cubic Cu3NiAl4 in Im-3m was studied in DFT-LDA, where its cell volume per atom equals 12 A^3/atom. Within r²SCAN, the (100) facet of FeB-type HfSi (6.8 Å thick film) (remark: doubtful: it includes the strain energy of another functional's geometry) is found to have a γ_surf of 2.6 J/m2.